Computed values

| compound | symmetry | method | ΔH<sub>f</sub> [eV/atom] |
|---|---|---|---|
| LiBeSb | P6<sub>3</sub>/mmc, no. 194 | PBE | -0.17 |
| CsRbAgInF<sub>6</sub> | F-43m, no. 216 | PET-MAD-S 1.6 (machine-learned potential) | -2.64 |